Simulation summary

Within r2SCAN ΔSCF on r2SCAN+rVV10 geometries, a surface W atom (bonded to 10 W, and to S of the adsorbate; 0.1 Å above the adsorbate-free surface's top heavy atom; one of 2 alike) beside intact adsorbed HexSH on clean W(110) (coverage 0.88 × 10¹⁴ cm⁻²) (remark: its lab check passed, but had no case like this; at best metastable, as a reacted form is lower) is found to have a BE(W 4f7/2) relative to the Fermi edge with single-line experimental calibration of 31.19 eV, a ΔBE(W 4f7/2) vs. the substrate peak of -0.20 eV, an initial-state contribution to the W 4f7/2 core-level shift relative to the substrate peak of -0.05 eV and a final-state (screening) contribution to the W 4f7/2 binding energy shift from the substrate line of -0.15 eV.